Calculated properties

Crystal	Space group	Case	Theory	Remark	Result
wurtzite AlN	P63mc	interstitial Al, net spin 1 μB at charge 0 and 0 μB at charge -1, in a metastable form at charge 0	HISS	this method missed its lab check	(0/−1) thermodynamic transition level above the valence band edge 5.62 eV; (0/−1) thermodynamic transition level below the conduction band edge 0.99 eV
clean NiSi(010) slab (Miller indices referred to the Pnma cell with b shortest)	-	surface Si atom (bonded to 4 Ni and Si, and to Cl of the adsorbate; level with the adsorbate-free surface's top heavy atom; one of 2 alike) beside intact adsorbed InCl3, θ = 0.89 nm⁻²	r2SCAN+rVV10	the thin slab distorts; the surface is metastable, as it has a lower form; partly dissociated, with a bond stretched by over 18%; at best metastable, as a reacted form is lower	minimum bond distance r_min(Si–Ni) 2.25 angstrom; maximum Si–Ni bond length 2.42 angstrom; interatomic distance between bonded Si atoms 2.51 angstrom; surface–adsorbate Si–Cl bond length 2.16 angstrom
bare α-Al2O3(0001) slab	-	ordered monolayer of the carboxylic acid C12H24O2 (R-COOH → RCOO* + H*, R = undecyl, H* on a surface anion), 2.56 × 10¹⁴ molecules/cm², 1 per cell	optB88-vdW on rev-vdW-DF2 geometries	this kind of calculation missed its lab check; such changes were mostly too negative	change in work function after coating, taken as the vacuum-level step with band bending neglected -0.90 eV
Si(111), with one OH on each top Si atom	-	band of the skeletal bend at Mo bonded to Cl and three O (mixed with the torsion of OH bonded to Si; 2 modes per cell) at the reacting site after the step O-H* + MoO2Cl2 → O-MoO2Cl* + HCl, 1.2 nm² cell	r2SCAN+rVV10	an idealized termination; the product may have lower forms	lower end of the band's harmonic frequency range 326 cm⁻¹; maximum harmonic wavenumber among the band's modes 346 cm⁻¹
amorphous multicomponent oxide with In, Ga and Zn cations in a mole ratio of 5:1:6	-	In atom (with a share of the trapped electrons; neighbours O at 2.10, 2.11, 2.23 and 2.25 Å; nearest metal In at 2.88 Å; 2.35 Å from the defect) at an O vacancy with one H 2.5 Å away (charge -1; as H on metal; the missing O was bonded to 3 In; the metals nearest to the vacant site are In at 1.9 Å, In at 2.2 Å, In at 2.4 Å, In at 2.5 Å and Ga at 3.6 Å)	r2SCAN ΔSCF	not checked against measurements; a learned potential made the glass; it may ionize in a larger cell; metals trap two of the electrons, and in HSE06 such forms are almost never as stable as charge +1; includes a lasting rearrangement of the glass; without the cell's charged background, about 0.2 eV higher per unit of positive charge	In 3d XPS binding energy shift vs. the mean over In atoms in the defect-free film -0.12 eV
beta-Ga2O3	C2/m	oxygen divacancy (V_O–V_O), charge +1, spin 1/2, on the O site with 3 Ga at a mean 1.91 Å and the O site with 3 Ga at a mean 1.87 Å, about C1 symmetry, nucleus: Ga with 2 O at 1.90 to 1.92 Å and 1 Ga at 2.56 Å, with the most spin	PBEsol on HSE06 geometries	this charge is never the stable one; the sign means little, as η is near 1	⁶⁹Ga quadrupolar coupling constant CQ 44.9 MHz
amorphous multicomponent oxide with In, Ga and Zn cations in a mole ratio of 1:4:1	-	O atom (bonded to 2 Ga and 2 Zn; 3.64 Å from the defect) at an O vacancy (charge +2; the missing O was bonded to 1 In and 3 Ga; nearest metals Ga at 2.1 Å, Ga at 2.2 Å, Ga at 2.3 Å, In at 2.5 Å and Ga at 3.1 Å)	HSE06 on r2SCAN geometries	such values missed their lab check; a learned potential made the glass; includes a lasting rearrangement of the glass	¹⁷O quadrupole coupling C_Q (eQV_zz/h) -2.49 MHz
a single Cl adatom on bare TaC(100)	-	-	rev-vdW-DF2	not checked against measurements	adatom binding energy relative to the free atom (negative = bound) -3.877 eV
amorphous oxide of In and Ga in the atomic ratio 1:5	-	O atom (bonded to 3 Ga; 3.15 Å from the defect) at interstitial H (charge -1; as a hydroxyl; nearest metals Ga at 2.3 Å, Ga at 2.8 Å, Ga at 2.8 Å, Ga at 2.8 Å and Ga at 3.2 Å)	LAK on r2SCAN geometries	such values missed their lab check; a learned potential made the glass; the structure isn't a minimum in HSE06; metals trap two of the electrons, and in HSE06 such forms are almost never as stable as charge +1; the sign means little, as η is near 1	¹⁷O quadrupole coupling C_Q (eQV_zz/h) 3.11 MHz
amorphous oxide of In and Ga in the atomic ratio 2:1	-	O atom (bonded to 2 In and 1 Ga; 3.93 Å from the defect) at an O vacancy (charge +2; the missing O was bonded to 2 In and 1 Ga; nearest metals Ga at 2.1 Å, In at 2.3 Å, In at 2.4 Å, In at 3.4 Å and In at 3.6 Å)	HSE06 on r2SCAN geometries	such values missed their lab check; a learned potential made the glass	¹⁷O quadrupole coupling C_Q (eQV_zz/h) 3.87 MHz
monoclinic hafnium(IV) oxide	P2₁/c	substitutional technetium impurity at the hafnium site, charge -1, spin 1, about C1 symmetry, nucleus: Hf with 7 O at 2.04 to 2.25 Å, 3.39 Å from the atom with the most spin	DD-PBE0 on HSE06 geometries	hardly checked against measurements for such a metal; the isotropic part lacks core polarization	A_iso(¹⁷⁷Hf) 5.52 MHz; axial part (A∥ − A_iso)/2 of the ¹⁷⁷Hf hyperfine tensor 0.27 MHz
Cu(CH3N(CH3)CH2C(CH3)O)(dmap) + H2 product channel of the gas-phase Cu(dmap)2 + H reaction	-	dmap: 1-dimethylamino-2-propoxide	PBE0-D3(BJ)//ωB97X-D3(BJ)	the same calculation in ωB97M-V missed its lab check on transition metals' reaction enthalpies	enthalpy change of the reaction at 298 K -130.7 kJ mol⁻¹
O interstitial in 1:2:1 (In:Ga:Zn) amorphous In-Ga-Zn oxide	-	at a site where it rests at charge 0 as a peroxide ion, with O bonded to Ga at 1.91 Å, Zn at 1.94 Å, and O bonded to Ga at 1.87 Å	r²SCAN	a learned potential made the glass; not checked against measurements, and a related check on crystals missed; a single hole may be bound too weakly; one site in one model; includes a lasting rearrangement of the glass	(−1/−2) thermodynamic transition level below the conduction band edge 0.92 eV; (−1/−2) thermodynamic transition level above the valence band edge 0.71 eV
4H-SiC	P63mc	Mg on Si's site next to interstitial O, in its lowest form at each charge	HSE06	not checked against measurements	hydrostatic strain-induced shift in formation energy for charge state q = -1 at ΔV/V = -1.5%, with EF at the valence band maximum 366 meV; hydrostatic strain-induced shift in formation energy for charge state q = -1 at ΔV/V = +1.5%, with EF at the valence band maximum -359 meV; ΔE_form (-2% biaxial strain, (001) plane, q = -1, EF at VBM) 584 meV; ΔE_form (+2% biaxial strain, (001) plane, q = -1, EF at VBM) -810 meV; change in defect formation energy at -1% strain under uniaxial stress along [100] for charge state -1, most favorable orientation, Fermi level at the VBM 32 meV; change in defect formation energy at +1% strain under uniaxial stress along [100] for charge state -1, most favorable orientation, Fermi level at the VBM -196 meV
amorphous SiO2 carrying 2.1 O-bound trimethylsilyl groups and 2.1 OH on each square nanometer	-	etch step (*O)3Si(OSi(CH3)3) + H2O(g) → (*O)3Si(OH) + Si(CH3)3(OH)(g) (H2O replacing OSi(CH3)3), scission of the 1.59 Å bond at the Si with starting Si-O bonds of 1.59, 1.61, 1.65 and 1.65 Å, in-plane cell area 1.45 nm²	HSE06-D3(BJ)//r2SCAN+rVV10	not checked against measurements; one patch of a glass that a learned potential made; one site of one small amorphous model	adsorption energy E_ads before reaction (negative = exothermic) -0.31 eV; net energy change from isolated reactants to isolated products 0.36 eV; relative energy of the adsorbed product state (separated reactants = 0) -0.20 eV; desorption energy E_des of the volatile product 0.56 eV
isolated neutral Lu–Lu atom pair	-	lowest-lying state found, central collision (b = 0), energy in the centre-of-mass frame	scalar-relativistic MP2	not checked against measurements; far from CCSD(T), as second order isn't enough	minimum interatomic separation R_min in a collision at 3 eV 1.954 angstrom; minimum interatomic separation R_min in a collision at 10 eV 1.700 angstrom; minimum interatomic separation R_min in a collision at 30 eV 1.448 angstrom
interstitial O near the interface of SiO2 on Si0.75Ge0.25(001) strained to Si	-	3.7 Å into the amorphous SiO2 from interface 2, bonded to 1 O + 1 Si at charge 0, bonded to 2 Si at charge -2	HSE06	one site in one model; the defect moves or rebonds away from this site	total spin magnetic moment (q = -2) 0.00 Bohr magnetons; closest-neighbor bond length of the O atom, to Si, charge state -2 1.683 angstrom; IAO charge of the O atom, charge state -2 -0.94 e
ordered Hf0.5Zr0.5O2	Pc	W–vacancy complex (W_Hf–V_O), polar orthorhombic phase, alternating Hf/Zr (001) layers, charge state -2, O site coordinated by 2 Zr (2.04–2.16 Å) and 1 Hf (2.13 Å)	r²SCAN	-	Bader partial charge q on one oxygen atom lying 3.1 Å from the defect center -1.34 e; Bader partial charge q on one hafnium atom lying 3.2 Å from the defect center 2.59 e; Bader partial charge q on one oxygen atom lying 3.2 Å from the defect center -1.34 e; Bader partial charge q on one oxygen atom lying 3.4 Å from the defect center -1.35 e; q_Bader(O) averaged over 2 atoms 3.5 Å from the defect center -1.35 e; Bader partial charge q on one oxygen atom lying 3.6 Å from the defect center -1.35 e
aqueous-phase intermediate of Si-N bond breaking in cluster Si(NH2)3-NH2 (Si3N4 model) by HF	-	no further explicit waters, etchant at 1 mol/L, associative path; at this point: adduct	B3LYP-D4/C-PCM	-	internuclear distance of the scissile Si–N bond to the leaving group 2.047 angstrom; d(Si–F) of the new bond 1.719 angstrom; angle between the newly formed bond and the leaving-group bond 180 degrees
Cu	Fm-3m	Pt impurity on the (100) surface, surface: vicinal (9 -1 1) (no reconstruction), step-edge direction: [011], terrace width: 11.4 Å, coverage: 1 Pt per 7.6 Å of step	PBEsol	the same calculation in r2SCAN+rVV10 missed its lab check	E_terrace − E_step (total energies at the most stable site of each kind, positive if the step is preferred) 0.26 eV; step energy change Δβ per unit length (Pt moved from terrace to step) -34 meV/Å; log10 of the step-to-terrace site occupancy ratio (most stable site of each, dilute Boltzmann estimate at 25 °C) 4.4; log10 of the step-to-terrace site occupancy ratio (most stable site of each, dilute Boltzmann estimate at 200 °C) 2.8; log10 of the step-to-terrace site occupancy ratio (most stable site of each, dilute Boltzmann estimate at 400 °C) 2.0
W	Im-3m	adsorbed C* on the (110) facet, unreconstructed vicinal (5 4 -1) surface, steps along [1-11], terrace width 11.6 Å, one C per 8.2 Å of step length, C at a step site coordinated to 1 step-edge, 1 terrace and 2 step-foot W atoms	PBEsol	not checked against measurements	ΔE vs. lowest-energy terrace site 0.15 eV
2H-WS2	P6_3/mmc	sulfur–tungsten divacancy (V_S–V_W), 2H polytype, at the measured lattice, charge -2, atom: W with 5 S at 2.27 to 2.40 Å, 2.4 Å from the defect	r²SCAN	the ground state's spin is unsure	W Bader charge q (ground state) 1.23 e; change in W Bader charge relative to the perfect crystal -0.13 e
zinc-blende GaP	-	Cu substituting for Ga (Cu_Ga), charge -1, spin 1/2, about C1 symmetry, nucleus: P with 1 Cu at 2.29 Å and 3 Ga at 2.32 to 2.35 Å, 2.29 Å from the atom with the most spin	DD-PBE0 on HSE06 geometries	-	integrated spin magnetization in the atom's Voronoi volume 0.054 electrons
GaAs	F-43m	H interstitial at the Ga core of the perfect 60° dislocation, Burgers vector 1/2⟨110⟩, line along ⟨110⟩, glide plane (111), core structure: glide set, with a 5/7 ring and a single period, one defect per 16.0 Å of line	r²SCAN	not checked against measurements	Fermi level above the bulk VBM at which the defect in the bulk changes between charge states +1 and -1 0.70 eV
bare Mo(110) surface	-	Ru atom (bonded to 5 O, and to 2 Mo of the surface) of intact adsorbed Ru(acac)3, θ = 0.65 nm⁻²	RPBE ΔSCF on r2SCAN+rVV10 geometries	not checked against measurements; partly dissociated, with a bond stretched by over 18%; at best metastable, as a reacted form is lower; less sure for a transition metal in a compound	core-level Ru 3d5/2 binding-energy shift (relative to Ru bonded to 10 C in gaseous RuCp2, after adding the adsorbate-free surface's work function) -0.99 eV
amorphous oxide of Ga and Zn in the atomic ratio 5:1	-	Ga atom (bonded to 5 O at 1.86 to 2.13 Å) (the lower in coupling of 2 such), undefected host, quenched structure no. 8	r2SCAN with semicore states	such values missed their lab check; a learned potential made the glass	⁷¹Ga quadrupole coupling constant (C_Q) -17.7 MHz
phosphorus ingress at the Si/Ti-terminated (0001) face of Ti5Si3	-	phosphorus coverage 2.1 nm⁻², from the most favorable site on the surface to the most favorable one at most 2.15 Å beneath it	rev-vdW-DF2 + harmonic transition-state theory	not checked against measurements	log₁₀ k (T = 200 °C, k in s⁻¹) -11.3; log₁₀ k (T = 300 °C, k in s⁻¹) -7.2; log₁₀ k (T = 400 °C, k in s⁻¹) -4.2
amorphous oxide of In and Ga in the atomic ratio 3:1	-	O atom (bonded to 4 In; 3.11 Å from the defect) at interstitial H (charge +1; as a hydroxyl; nearest metals In at 2.4 Å, In at 2.6 Å, In at 2.6 Å, In at 2.8 Å and In at 2.9 Å)	HSE06 on r2SCAN geometries	such values missed their lab check; a learned potential made the glass	¹⁷O quadrupole coupling C_Q (eQV_zz/h) 1.88 MHz
reaction Sc(N(CH3)2)3(g) + SiH3CH3(g) → ScSi(s) + 3 CH3NCH2(g) + 5/2 H2(g) + CH4(g)	-	-	ωB97M(2) with measured sublimation enthalpies and rev-vdW-DF2's formation energy of the solid	the same calculation in ωB97M-V missed its lab check	ΔH_rxn(298 K) 1.92 eV
Si3Ge (P-4m2) with Ti on 6.25% of the Ge sites (7.5×10²⁰ cm⁻³)	-	ordered alloy, periodic array of neutral dopants, at the undoped r2SCAN lattice, no spin-orbit coupling	r²SCAN	not checked against measurements	mean energy of the Ti d level in the valence band (above the valence band edge) -0.71 eV; bottom of the Ti d level in the valence band (above the valence band edge) -1.00 eV; top of the Ti d level in the valence band (above the valence band edge) -0.23 eV; filling of the Ti d level in the valence band 100 %; share on Ti of the Ti d level in the valence band 28 %
V_N–F pair near the Si3N4/GaN heterointerface on the polar faces	-	3.9 Å deep in GaN, interface 1, Ga-face (0001) GaN/Si3N4	r²SCAN	one site in one model; the same calculation in HSE06 missed its lab check	thermodynamic charge transition level ε(+2/0) referenced to the GaN valence band maximum 1.95 eV
TiSi2(131) surface step CH3CH(ad) → CH3C(ad) + H(ad) (Strukturbericht C54, Si/Ti-terminated, cell edges a < b < c)	-	-	r2SCAN+rVV10//rev-vdW-DF2	the same calculation in rev-vdW-DF2 missed its lab check	forward activation barrier from the adsorbed reactant 0.88 eV